Simulation summary

molecule of O2 occupying an interstice of an amorphous InGaZnO4 network quenched at 3 kelvin per picosecond, site by a void, relaxed structure for q = 0: triplet O2, zero metal coordination on each O by HISS (remark: a learned potential made the glass; not checked against measurements, and a related check on crystals missed; one site in one model; includes a lasting rearrangement of the glass) -> transition level ε(0/2-) measured down from the CBM 0.68 eV, transition level ε(0/-) measured down from the CBM 0.82 eV, transition level ε(-/2-) measured down from the CBM 0.53 eV